Simulation summary

Crystal & Symmetry & Method & Bulk modulus [GPa] \\
\hline
Ir7Sn & #225 & DFT (r2SCAN) & 330 \\
Ca4MnF10 & #166 & r²SCAN+U & 93 \\
Cr3Si4 & I4/mmm & DFT-PBEsol & 197 \\
MgAl2Ge2 & P-3m1 & DFT (r2SCAN) & 67 \\
SrAg2SiS4 & #23 & DFT (r2SCAN) & 51 \\
Zr3TaN4 & Pm-3m & DFT (r2SCAN) & 283 \\
TaNi6Ga & #123 & DFT (r2SCAN) & 222 \\
Sc3Ni4Ge4 & #71 & DFT (r2SCAN) & 140 \\
LiIrAl2 & #225 & DFT (r2SCAN) & 148 \\
Ti3SnO8 & #3 & r²SCAN+rVV10 & 222 \\
huntite-type YbAl3(BO3)4 & - & DFT (r2SCAN) & 205 \\
NaRh4As12 & #204 & DFT-PBEsol & 127 \\
Bi16Sc15NbO48 & #1 & DFT (r2SCAN) & 85 \\
ZrW24Mo7 & #225 & DFT (r2SCAN) & 300 \\
LuPdIn & #189 & DFT (r2SCAN) & 102 \\
FeSb3C8N8H20F24 & #1 & r²SCAN+rVV10 & 20 \\
Ag13Zn2 & #12 & DFT (r2SCAN) & 104 \\
MgTi11B24 & #166 & DFT (r2SCAN) & 251 \\
Sr5Ge2Bi & #140 & r²SCAN+rVV10 & 35 \\
Ca2Pb3O8 & #12 & DFT (r2SCAN) & 101 \\
Y20Si11Sb & Amm2 & DFT (r2SCAN) & 75 \\
Nb3Mo3AlSn & #146 & DFT (r2SCAN) & 199 \\
Pr7TiNi8Bi8 & #216 & DFT (r2SCAN) & 80 \\
Pt2InTe3 & P-3m1 & r²SCAN+rVV10 & 56 \\
BaCuN & C2/c & DFT (r2SCAN) & 58 \\
MgAs2O6 & #162 & DFT (r2SCAN) & 152 \\
TlHg4Se5 & #160 & DFT (r2SCAN) & 45 \\
La3Pd4Si4 & #71 & DFT (r2SCAN) & 109 \\
Sc6Ni2In & #71 & DFT (r2SCAN) & 77 \\
Li2C2N8·2H2O & #2 & r²SCAN+D4 & 34 \\
TbSbTe & #62 & DFT (r2SCAN) & 64 \\
LaNb2Ge2 & #139 & DFT (r2SCAN) & 118 \\